First-principles data

With PBE-D4, we obtain for LAU-type SiO<sub>2</sub> (220 K, 3 bar) (binary Kr/Ar, y_Kr = 10%) a selectivity of 67.9.
With the DFT code (rVV10), we obtain for the CAN-structured AlPO<sub>4</sub> molecular sieve under 6 bar at 480 K (10% SF<sub>6</sub>, balance N<sub>2</sub>) a selectivity of 576.